First-principles data

Calculations on NiV3S6 in #2 with DFT (r2SCAN) yield a density of 4.01 g/cm³, an energy above competing phases of 36 meV/atom, a cohesive energy of 4.65 eV/atom and a states at Fermi level of 0.41 per eV per atom.